Calculated properties

Compound	Symmetry	Theory	VB1–VB2 splitting [eV]
Ga2Te2S	Imm2, #44	r²SCAN+rVV10	0.06
K2HfSe3	Cmcm, #63	r²SCAN+rVV10	0.19
Sc2PaIO8	Cmmm	r2SCAN	1.33
K3CeSc3Se8	R-3m, #166	r²SCAN+rVV10	0.00
TbWN3	P21/m	r2SCAN	0.22
Na2YBiS4	P2/m, #10	r2SCAN	0.64
ordered Ba0.5Ca0.5PbCl4	Pmmm, #47	r²SCAN+rVV10	0.26
Rb2TlScBr6	R-3, #148	r²SCAN+rVV10	0.48
C2H3N3O5SZn2	Pnma, #62	r²SCAN+rVV10	0.00
pentalithium gallate (Li5GaO4)	Pmmn, #59	r2SCAN	0.01
K2BeSnSe4	I-4, #82	r²SCAN+rVV10	0.65
K2LiAl3F12	R-3m, #166	r2SCAN	0.00
Na2PdF6	P321, #150	r2SCAN	0.00
Tl2InSbCl6	R3, #146	r²SCAN+rVV10	1.15
BaTeS2	Imm2	r²SCAN+rVV10	1.58
ordered W0.5Mo0.5TeSe	P-6m2, #187	r²SCAN+rVV10	0.37
BaLa2F8	C2/m, #12	r2SCAN	0.08
SrBiAlS4	P21/m	r²SCAN+rVV10	0.16
C16H14N4NiO6S4	P-1, #2	r²SCAN+rVV10	0.04
Li2Cu2TiS4	I-42m, #121	r2SCAN	0.22
RbPbPaS4	Imma, #74	r²SCAN+rVV10	0.57
LaWBO6	P2_1, #4	r2SCAN	0.00
Ba3As4	Fdd2	r²SCAN+rVV10	0.19
C6H16BrN	P2_1, #4	r²SCAN+rVV10	0.00